| crystal | symmetry | functional | mean imaginary part of the interband dielectric function from 800 to 2500 nm |
|---|---|---|---|
| IrZr2Si2 | C2/m | DFT (r2SCAN) | 25 |
| AlIn2MgLa | I-4m2 | DFT (r2SCAN) | 33 |
| Au2Sr2Sb | C2/m | r2SCAN+rVV10 | 13 |
| Sn2Ag2La | C2/m | DFT (r2SCAN) | 28 |
| IrNi3La2 | R-3m | DFT (r2SCAN) | 43 |
| Y3Ag4Si4 | Immm | DFT (r2SCAN) | 18 |
| V3S | P42/nbc | DFT (r2SCAN) | 59 |
| AlBa4Sb4 | P42/nmc | r2SCAN+rVV10 | 4.2 |
| Ga2Mg3La | Immm | DFT (r2SCAN) | 37 |
| AuIr2Hf2 | P4/mbm | DFT (r2SCAN) | 40 |
| CaZn2GaAl | I-4m2 | DFT (r2SCAN) | 17 |
| AlYGe | Cmcm | DFT (r2SCAN) | 24 |
| La6InSn | P4/mmm | DFT (r2SCAN) | 44 |
| AlYLaGe | Amm2 | DFT (r2SCAN) | 19 |
| PtNiSi2 | P4mm | DFT (r2SCAN) | 20 |
| ZnAgScLa | F-43m | DFT (r2SCAN) | 35 |
| Pt6Ni2Mo | C2/m | DFT (r2SCAN) | 94 |
| Y5Bi4Te | I4/m | r2SCAN+rVV10 | 3.5 |
| ZrNi2Si | P63/mmc | DFT (r2SCAN) | 23 |
| IrNiTa4 | I422 | DFT (r2SCAN) | 48 |
| Ga4ZnIr | I4/mcm | DFT (r2SCAN) | 44 |
| ScCmO4 | P4/mmm | DFT (r2SCAN) | 7.5 |
| Sr2PdSi3 | Fmmm | DFT (r2SCAN) | 18 |
| Cu4TiHf2Si4 | Immm | DFT (r2SCAN) | 23 |